{"compound": "bare W(110) slab", "system": "reaction HfCp2Me2 → Hf(C5H5)2Me* + Me* (HfCp2Me2 = bis(cyclopentadienyl)dimethylhafnium) at a full inhibitor layer of aniline (bound by aniline → C6H6N* + ½ H2; 2.7 per nm²), less one molecule per cell,, 1.48 nm² cell", "method": "r2SCAN+rVV10", "interatomic distance between the reacting hafnium and carbon atoms at the transition state [Å]": 3.28, "interatomic distance between the reacting hafnium and tungsten atoms at the transition state [Å]": 4.85, "interatomic distance between the reacting carbon and tungsten atoms at the transition state [Å]": 3.10}
{"compound": "bare Ru(0001) slab", "system": "reaction HfCp2Me2 → Hf(C5H5)Me2* + C5H5* (HfCp2Me2 = bis(cyclopentadienyl)dimethylhafnium) at a full inhibitor layer of bis(dimethylamino)dimethylsilane (bound by SiMe2(NMe2)2 → SiC6H17N2* + ½ H2; 1.9 per nm²), less one molecule per cell,, 1.57 nm² cell", "method": "r2SCAN+rVV10", "remark": "an unconfirmed saddle", "minimum reacting Hf-C separation at the transition state among 5 [Å]": 3.25, "TS Hf–C distance (reacting, longest of 5) [Å]": 4.46, "interatomic distance between the reacting hafnium and ruthenium atoms at the transition state [Å]": 3.84, "interatomic distance between the reacting carbon and ruthenium atoms at the transition state [Å]": 2.50}
{"compound": "bare Cu(111)", "system": "reaction HfCp2Me2 → HfC11H13* + CH3* (HfCp2Me2 = bis(cyclopentadienyl)dimethylhafnium) at a full inhibitor layer of 3-hexyne (bound by hexyne → C6H9* + ½ H2; 2.7 per nm²), 1.48 nm² cell", "method": "r2SCAN+rVV10", "remark": "a surface atom is drawn up, over an unknown barrier; an unconfirmed saddle", "interatomic distance between the reacting hafnium and carbon atoms at the transition state [Å]": 3.36, "interatomic distance between the reacting hafnium and copper atoms at the transition state [Å]": 2.53, "interatomic distance between the reacting carbon and copper atoms at the transition state [Å]": 2.09}